Computed values

compound  system  theory  remark  direct NMP hole capture cross section, 300 K, charge state -1 [cm²]  direct NMP hole capture cross section, 150 K, charge state -1 [cm²]  direct NMP hole capture cross section, 450 K, charge state -1 [cm²]  hole capture coefficient Cp at 300 K by direct multiphonon capture, initial charge state -1 [cm³/s]  apparent activation energy Eσ for hole capture at charge -1, from the cross-section near 300 K [eV]
monoclinic zirconium dioxide  Ni-on-Zr substitution, overall spin moment 2 μB when the defect charge is 0, 1 μB when it is -1  HSE06 + one-dimensional multiphonon theory  the same atoms are lower as another defect; the host also self-traps holes; from an extrapolated curve; near or past the s-wave limit, so it only shows fast capture; such values missed their lab check badly, and real capture can be far faster  2.6e-13  5.7e-13  1.6e-13  1.7e-06  -0.03